First-principles data

We ran ωB97M-V/SMD//B3LYP-D4 on the intermediate in the aqueous cleavage of the Si-H bond of Si(SiH3)2(OH)-H (a cluster model of silicon) by OH⁻ (3 further explicit waters, etchant at 1 mol/L, associative path; at this point: adduct) and found that its Si-H Wiberg bond order (bond to the leaving group) is 0.89, its intrinsic atomic orbital charge on the central Si is 0.75 e and its intrinsic atomic orbital charge on the leaving H is -0.18 e. When the second transition state in the aqueous cleavage of the Si-H bond of SiH(SiH3)2-H (a cluster model of silicon) by water (helped by HF) (3 further explicit waters, etchant at 1 mol/L, associative path; at this point: Si-H breaks and H transfer) is calculated with ωB97M-V/SMD//B3LYP-D4, the Si-H Wiberg bond order (bond to the leaving group) is 0.41, the intrinsic atomic orbital charge on the central Si is 0.52 e and the intrinsic atomic orbital charge on the leaving H is -0.31 e. When the intermediate in the aqueous oxidation of the Si-H bond of Si(GeH3)(SiH3)2-H (a cluster model of SiGe) by HO2⁻ (3 further explicit waters, etchant at 1 mol/L, multistep oxidation; at this point: adduct) is calculated with ωB97M-V/SMD//B3LYP-D4, the Si-H Wiberg bond order (bond to the leaving group) is 0.89, the intrinsic atomic orbital charge on the central Si is 0.45 e, the intrinsic atomic orbital charge on the leaving H is -0.16 e and the Si-O Wiberg bond order (new bond) is 0.43. We ran ωB97M-V/SMD//B3LYP-D4 on the second transition state in the aqueous cleavage of the Si-H bond of SiH(SiH3)2-H (a cluster model of silicon) by water (helped by F⁻) (3 further explicit waters, etchant at 1 mol/L, associative path; at this point: Si-H breaks and 2 H transfers) and found that its Si-H Wiberg bond order (bond to the leaving group) is 0.30, its intrinsic atomic orbital charge on the central Si is 0.57 e and its intrinsic atomic orbital charge on the leaving H is -0.31 e. We ran ωB97M-V/SMD//B3LYP-D4 on the first transition state in the aqueous cleavage of the Si-H bond of Si(OSiH3)(SiH3)2-H (a cluster model of silicon's native oxide) by water (3 further explicit waters, in pure water, associative path; at this point: Si-O forms and 2 H transfers) and found that its Si-H Wiberg bond order (bond to the leaving group) is 0.89, its intrinsic atomic orbital charge on the central Si is 0.70 e, its intrinsic atomic orbital charge on the leaving H is -0.18 e and its Si-O Wiberg bond order (forming bond) is 0.45. We ran ωB97M-V/SMD//B3LYP-D4 on the second transition state in the aqueous cleavage of the Si-H bond of Si(SiH3)3-H (a cluster model of silicon) by water (3 further explicit waters, in pure water, associative path; at this point: Si-H breaks and 2 H transfers) and found that its Si-H Wiberg bond order (bond to the leaving group) is 0.42, its intrinsic atomic orbital charge on the central Si is 0.47 e and its intrinsic atomic orbital charge on the leaving H is -0.31 e. We ran ωB97M-V/SMD//B3LYP-D4 on the intermediate in the aqueous oxidation of the Si-H bond of SiH(GeH3)F-H (a cluster model of SiGe) by HO2⁻ (3 further explicit waters, etchant at 1 mol/L, multistep oxidation; at this point: adduct) and found that its Si-H Wiberg bond order (bond to the leaving group) is 0.89, its intrinsic atomic orbital charge on the central Si is 0.98 e, its intrinsic atomic orbital charge on the leaving H is -0.21 e and its Si-O Wiberg bond order (new bond) is 0.47. We ran ωB97M-V/SMD//B3LYP-D4 on the intermediate in the aqueous oxidation of the Si-H bond of Si(GeH3)3-H (a cluster model of SiGe) by H2O2 (3 further explicit waters, etchant at 1 mol/L, multistep oxidation; at this point: adduct) and found that its Si-H Wiberg bond order (bond to the leaving group) is 0.90, its intrinsic atomic orbital charge on the central Si is 0.41 e, its intrinsic atomic orbital charge on the leaving H is -0.15 e and its Si-O Wiberg bond order (new bond) is 0.33. We ran ωB97M-V/SMD//B3LYP-D4 on the second transition state in the aqueous cleavage of the Si-H bond of Si(GeH3)F2-H (a cluster model of SiGe) by HF2⁻ (3 further explicit waters, etchant at 1 mol/L, associative path; at this point: Si-F forms and H transfer) and found that its Si-H Wiberg bond order (bond to the leaving group) is 0.82, its intrinsic atomic orbital charge on the central Si is 1.43 e, its intrinsic atomic orbital charge on the leaving H is -0.26 e and its Si-F Wiberg bond order (forming bond) is 0.18. When the first transition state in the aqueous cleavage of the Si-H bond of Si(GeH3)3-H (a cluster model of SiGe) by water (3 further explicit waters, in pure water, associative path; at this point: Si-O forms and 2 H transfers) is calculated with ωB97M-V/SMD//B3LYP-D4, the Si-H Wiberg bond order (bond to the leaving group) is 0.89, the intrinsic atomic orbital charge on the central Si is 0.50 e, the intrinsic atomic orbital charge on the leaving H is -0.15 e and the Si-O Wiberg bond order (forming bond) is 0.40. We ran ωB97M-V/SMD//B3LYP-D4 on the first transition state in the aqueous oxidation of the Si-H bond of Si(OSiH3)3-H (a cluster model of silicon's native oxide) by H2O2 with HF (3 further explicit waters, etchant at 1 mol/L, its parts already together, multistep oxidation; at this point: Si-O forms and H transfer) and found that its Si-H Wiberg bond order (bond to the leaving group) is 0.82, its intrinsic atomic orbital charge on the central Si is 1.62 e, its intrinsic atomic orbital charge on the leaving H is -0.21 e and its Si-O Wiberg bond order (forming bond) is 0.26. We ran ωB97M-V/SMD//B3LYP-D4 on the intermediate in the aqueous oxidation of the Si-H bond of SiH2(GeH3)-H (a cluster model of SiGe) by HO2⁻ (3 further explicit waters, etchant at 1 mol/L, multistep oxidation; at this point: adduct) and found that its Si-H Wiberg bond order (bond to the leaving group) is 0.87, its intrinsic atomic orbital charge on the central Si is 0.71 e, its intrinsic atomic orbital charge on the leaving H is -0.19 e and its Si-O Wiberg bond order (new bond) is 0.41.